DFT results

When interstitial O at the type-A CoSi2(111)/Si(111) interface (incorporated dose: 1.95x10^14 at/cm2) is calculated with r2SCAN meta-GGA (remark: the contact is strongly strained; a lone dopant may differ; an idealized interface; this method failed its lab check), the segregation energy (from the interior of Si) is -0.25 eV, the segregation energy (from the interior of CoSi2) is -1.58 eV and the partition energy (inside CoSi2 less inside Si) is 1.33 eV.
When substitutional Se on the Ge/Si site at the CoSi2(001)/Si0.5Ge0.5(001) interface (incorporated dose: 1.62x10^14 at/cm2) is calculated with HSE06 hybrid DFT (remark: the contact is strongly strained; a lone dopant may differ; an idealized interface; the same calculation in r2SCAN failed its lab check), the segregation energy (from the interior of Si0.5Ge0.5) is -1.49 eV, the segregation energy (from the interior of CoSi2) is -0.82 eV and the partition energy (inside CoSi2 less inside Si0.5Ge0.5) is -0.67 eV.
When B substituting for Si at the SiO2/4H-SiC(0001) interface (incorporated dose: 1.74x10^14 at/cm2) is calculated with r2SCAN meta-GGA (remark: an idealized interface; this method failed its lab check), the segregation energy (from the interior of 4H-SiC) is -0.24 eV and the potential step from the dopant (rise of SiO2's bands against SiC's) is -0.14 eV.
When In0.5Al0.5As on In0.5Ga0.5As(001) with F incorporated interstitially at the interface (incorporated dose: 1.44x10^14 at/cm2) is calculated with HSE06 hybrid DFT, the segregation energy (from the interior of In0.5Ga0.5As) is -0.74 eV, the segregation energy (from the interior of In0.5Al0.5As) is -0.05 eV and the partition energy (inside In0.5Al0.5As less inside In0.5Ga0.5As) is -0.68 eV.
When Se-for-P substitution at the Au/InP interface, Au(001) on InP(001) (incorporated dose: 1.43x10^14 at/cm2) is calculated with r2SCAN meta-GGA (remark: the reference site may not be converged; a lone dopant may differ; an idealized interface; this method failed its lab check on Si and Ge), the segregation energy (from the interior of InP) is -0.81 eV.
When C-doped NiGe(212)/Ge(001) interface (C on Ge site) (incorporated dose: 1.55x10^14 at/cm2) is calculated with r2SCAN meta-GGA (remark: another sort of site lies lower; the contact is strongly strained; a lone dopant may differ; an idealized interface; this method failed its lab check), the segregation energy (from the interior of Ge) is -0.55 eV, the segregation energy (from the interior of NiGe) is -0.89 eV and the partition energy (inside NiGe less inside Ge) is 0.34 eV.
We ran r2SCAN meta-GGA on Pd substituting for Ni at the NiSi0.5Ge0.5(010)/Si0.5Ge0.5(001) interface (incorporated dose: 1.62x10^14 at/cm2) (remark: an idealized interface; this method failed its lab check) and found that its segregation energy (from the interior of NiSi0.5Ge0.5) is -0.26 eV and its shift of the electron barrier (doped less clean) is -0.02 eV.
We ran r2SCAN meta-GGA on interstitial H at the type-A CoSi2(111)/Si(111) interface (incorporated dose: 0.65x10^14 at/cm2) (remark: the contact is strongly strained; an idealized interface; this method failed its lab check) and found that its segregation energy (from the interior of Si) is -0.87 eV and its segregation energy (from the interior of CoSi2) is -0.08 eV.
We ran r2SCAN meta-GGA on interfacial Pt_Ni in NiGe(101)/Ge(111) (incorporated dose: 1.79x10^14 at/cm2) (remark: an idealized interface; this method failed its lab check) and found that its segregation energy (from the interior of NiGe) is -0.28 eV and its shift of the electron barrier (doped less clean) is -0.03 eV.
When H interstitial at the Si(001)/SiO2 interface, dimer-containing model (incorporated dose: 0.84x10^14 at/cm2) is calculated with r2SCAN meta-GGA (remark: an idealized interface; this method failed its lab check), the segregation energy (from the interior of Si) is -0.69 eV and the potential step from the dopant (rise of SiO2's bands against Si's) is -0.04 eV.
When Sn in place of Ge at the interface of GeO2 on Ge(001) (1.55×10¹⁴ per cm²) is calculated with HSE06 hybrid DFT (remark: an idealized interface; this method failed its lab check), the segregation energy (from the interior of Ge) is -0.07 eV and the potential step from the dopant (rise of GeO2's bands against Ge's) is 0.01 eV.
When Bi_Ge or Bi_Si at the Si0.75Ge0.25/Si(001) interface (incorporated dose: 1.69x10^14 at/cm2) is calculated with r2SCAN meta-GGA (remark: the alloy is an ordered stand-in), the segregation energy (from the interior of Si) is -0.04 eV, the segregation energy (from the interior of Si0.75Ge0.25) is 0.00 eV and the partition energy (inside Si0.75Ge0.25 less inside Si) is -0.04 eV.